## AlIn2Mg9 (P4/mmm), Ga_Mg (site 1 of 4), 1/36 substitution
HSE12 results
density of states within about 0.4 eV of the Fermi energy: 0.335 states/eV per atom

## Al3Ga3In2P8 (Pm), Ge_In (site 1 of 2), 1/4 substitution
SevenNet-l3i5 (machine-learned potential) results
substitutional energy: 0.38 eV

## ordered In0.2Ga0.8N (Cm), Mn_Ga (site 3 of 4), 1/12 substitution
PET-OMat-S (machine-learned potential) results
substitutional energy: 1.53 eV

## Zn5STe4 (Imm2), (100) surface, 4.2 Å film
r2SCAN results
electron affinity: 2.86 eV